First-principles data

Task: estimate the GGA-PBEsol result for alpha-Zr (No. 194).
Answer: mean density of states in a window of roughly ±0.2 eV centred on EF 1.008 states/eV per atom and average electron speed at the Fermi level 3.409 10⁵ m/s

Task: estimate the DFT-LDA result for ScTaPb₂Ge₂ (No. 5) (+4.5% biaxial strain in (100), no Poisson relaxation).
Answer: mean density of states in a window of roughly ±0.2 eV centred on EF 0.520 states/eV per atom

Task: estimate the GGA-PBEsol result for ScTaC₂ (No. 194).
Answer: mean density of states in a window of roughly ±0.2 eV centred on EF 0.143 states/eV per atom

Task: estimate the DFT-LDA result for Pd₂In₃ (No. 164) (using the Ni₂In₃ cell parameters).
Answer: mean density of states in a window of roughly ±0.2 eV centred on EF 0.264 states/eV per atom

Task: estimate the GGA-PBEsol result for HfTi3Si4 (Pmmm) (-2.25% uniaxial strain along [001], other dimensions held).
Answer: mean density of states in a window of roughly ±0.2 eV centred on EF 0.524 states/eV per atom, total energy per atom referenced to zero strain 6.420 meV/atom and tension-positive uniaxial stress -6.272 GPa

Task: estimate the GGA-PBEsol result for VMnN (I-4m2).
Answer: mean density of states in a window of roughly ±0.2 eV centred on EF 0.694 states/eV per atom, spin polarisation in the vicinity of the Fermi level 8.45 % and maximum atom-resolved spin moment 1.888 μB

Task: estimate the PW91 result for Ba₂N (No. 166) (under 1 GPa).
Answer: mean density of states in a window of roughly ±0.2 eV centred on EF 0.649 states/eV per atom and average electron speed at the Fermi level 2.787 10⁵ m/s

Q: What does GGA-PBEsol give for In (Pm-3m)?
A: The mean density of states in a window of roughly ±0.2 eV centred on EF is 0.531 states/eV per atom, the average electron speed at the Fermi level is 13.71 10⁵ m/s, the elastic stiffness c11 is 89.88 GPa, the elastic stiffness c12 is 16.59 GPa and the elastic stiffness c44 is -5.77 GPa.

As measured, MnBi (P63/mmc) has an ordered moment of 3.8 μB (powder, for Mn, 293 K, form factor extrapolated to H = 0, neutron diffraction).
Q: What does AM05 give for MnBi (P63/mmc)?
A: The mean density of states in a window of roughly ±0.2 eV centred on EF is 0.491 states/eV per atom, the average electron speed at the Fermi level is 5.340 10⁵ m/s, the spin polarisation in the vicinity of the Fermi level is 2.18 % and the maximum atom-resolved spin moment is 3.415 μB.

Task: estimate the LDA (VWN) result for TiMoS₃Se (No. 156) (remark: doubtful).
Answer: mean density of states in a window of roughly ±0.2 eV centred on EF 0.218 states/eV per atom

Task: estimate the r2SCAN meta-GGA result for YbTlSSe (No. 160).
Answer: mean density of states in a window of roughly ±0.2 eV centred on EF 0.629 states/eV per atom and average electron speed at the Fermi level 2.762 10⁵ m/s

Q: What does GGA-PBE give for HfVN₂ (No. 123) (remark: not the ground state)?
A: The mean density of states in a window of roughly ±0.2 eV centred on EF is 0.698 states/eV per atom, the average electron speed at the Fermi level is 3.637 10⁵ m/s, the spin polarisation in the vicinity of the Fermi level is 49.65 %, the Voigt–Reuss–Hill shear modulus is 151.5 GPa, the Hill Young's modulus EH is 376.2 GPa and the elastic stiffness c11 is 449.4 GPa.

Task: estimate the DFT-LDA result for NbFeB (No. 189).
Answer: mean density of states in a window of roughly ±0.2 eV centred on EF 0.675 states/eV per atom

Task: estimate the rev-vdW-DF2 result for eta-Hf₃N₂ (No. 166) (+2% biaxial strain in (0001), no Poisson relaxation).
Answer: mean density of states in a window of roughly ±0.2 eV centred on EF 0.309 states/eV per atom, total energy per atom referenced to zero strain 17.45 meV/atom and mean in-plane stress (negative in compression) 9.652 GPa

Task: estimate the GGA-PBEsol result for hcp Ir (ε_biax = -3% in the (112̄0) plane).
Answer: mean density of states in a window of roughly ±0.2 eV centred on EF 1.217 states/eV per atom

Q: What does r2SCAN+rVV10 give for NbTe2 (P63/mmc)?
A: The mean density of states in a window of roughly ±0.2 eV centred on EF is 0.880 states/eV per atom.

Task: estimate the r2SCAN+rVV10 result for PdAu (No. 166) (ε_biax = -1% in the (101̄0) plane).
Answer: mean density of states in a window of roughly ±0.2 eV centred on EF 0.579 states/eV per atom, average electron speed at the Fermi level 5.459 10⁵ m/s, total energy per atom referenced to zero strain 2.356 meV/atom and mean in-plane stress (negative in compression) -2.375 GPa

Task: estimate the RPBE result for As₂RuFeO₆ (No. 160).
Answer: mean density of states in a window of roughly ±0.2 eV centred on EF 0.654 states/eV per atom, spin polarisation in the vicinity of the Fermi level 6.84 % and maximum atom-resolved spin moment 3.706 μB

Task: estimate the GGA-PBEsol result for Nb₄ZrN₅ (No. 166) (under 6 GPa).
Answer: mean density of states in a window of roughly ±0.2 eV centred on EF 0.417 states/eV per atom

Task: estimate the GGA-PBEsol result for VMnP (No. 129) (ε_biax = +2% in the (110) plane).
Answer: mean density of states in a window of roughly ±0.2 eV centred on EF 0.818 states/eV per atom, spin polarisation in the vicinity of the Fermi level -25.44 % and maximum atom-resolved spin moment 1.573 μB

Task: estimate the GGA-PBEsol result for DyAuGe (No. 186).
Answer: mean density of states in a window of roughly ±0.2 eV centred on EF 2.227 states/eV per atom, spin polarisation in the vicinity of the Fermi level -91.01 % and maximum atom-resolved spin moment 4.638 μB

Task: estimate the LDA+SOC result for TaWS₄ (No. 187).
Answer: mean density of states in a window of roughly ±0.2 eV centred on EF 0.373 states/eV per atom

Q: What does LDA (VWN) give for BiP (No. 187)?
A: The mean density of states in a window of roughly ±0.2 eV centred on EF is 0.481 states/eV per atom.

Q: What does rev-vdW-DF2 give for In₂SbBr (No. 187)?
A: The mean density of states in a window of roughly ±0.2 eV centred on EF is 0.301 states/eV per atom.

Task: estimate the GGA-PBEsol result for BiVO₃ (No. 99).
Answer: mean density of states in a window of roughly ±0.2 eV centred on EF 0.450 states/eV per atom, spin polarisation in the vicinity of the Fermi level 83.23 % and maximum atom-resolved spin moment 1.609 μB

Task: estimate the rev-vdW-DF2 result for LiPd2Mg (Fm-3m).
Answer: mean density of states in a window of roughly ±0.2 eV centred on EF 0.187 states/eV per atom and average electron speed at the Fermi level 10.75 10⁵ m/s

Task: estimate the DFT-LDA result for ordered Hf₀.₅Ti₀.₅Si (No. 11) (ε_biax = +0.8% in the (001) plane).
Answer: mean density of states in a window of roughly ±0.2 eV centred on EF 0.276 states/eV per atom

Task: estimate the LAK result for SrHfSb6 (Cm) (at 1.5 GPa).
Answer: mean density of states in a window of roughly ±0.2 eV centred on EF 0.423 states/eV per atom

Q: What does revPBE+D3 give for InBNSb (No. 160)?
A: The mean density of states in a window of roughly ±0.2 eV centred on EF is 0.134 states/eV per atom.

Task: estimate the GGA-PBEsol result for Ag₆GaSb (No. 25) (uniaxial strain ε = -0.75% along [100]).
Answer: mean density of states in a window of roughly ±0.2 eV centred on EF 0.284 states/eV per atom, total energy per atom referenced to zero strain 0.224 meV/atom and tension-positive uniaxial stress -0.574 GPa

Task: estimate the DFT-LDA result for Mg₂AgZn (No. 225) (under 8 GPa).
Answer: mean density of states in a window of roughly ±0.2 eV centred on EF 0.248 states/eV per atom and average electron speed at the Fermi level 13.10 10⁵ m/s

Task: estimate the GGA-PBEsol result for Co₃Pt₂Cu₃ (No. 99) (+3.6% [001]/[110] shear strain).
Answer: mean density of states in a window of roughly ±0.2 eV centred on EF 0.878 states/eV per atom, spin polarisation in the vicinity of the Fermi level -56.59 %, maximum atom-resolved spin moment 1.721 μB, total energy per atom referenced to zero strain 5.855 meV/atom and shear component of the stress tensor 4.300 GPa